First-principles data

Crystal, Symmetry, Theory, Result
SrAg3Mn4O12, Im-3, r2SCAN+U, NN Mn–O separation 1.98 Å; NN Ag–O separation 2.04 Å; NN Sr–O separation 2.65 Å
RuOsP4, P2/m, r²SCAN, Ru 4d orbital occupancy per atom 7.3; centroid of the occupied Ru 4d PDOS (E_VBM = 0) -2.65 eV; Os 5d orbital occupancy per atom 7.1; centroid of the occupied Os 5d PDOS (E_VBM = 0) -2.89 eV; P 3p orbital occupancy per atom 3.3; centroid of the occupied P 3p PDOS (E_VBM = 0) -3.88 eV